Simulation summary

## anosovite-type tantalum(V) nitride, tantalum-site rhodium, on the 8f site with 6 N neighbours at a mean 2.09 Å
r2SCAN results
remark: this charge state isn't settled
minimum Rh–N interatomic distance in charge state +3: 1.96 Å
Rh off-site displacement, q = +3: 0.09 Å
minimum Rh–N interatomic distance in charge state +2: 1.98 Å
Rh off-site displacement, q = +2: 0.19 Å
minimum Rh–N interatomic distance in charge state -1: 2.00 Å
Rh off-site displacement, q = -1: 0.09 Å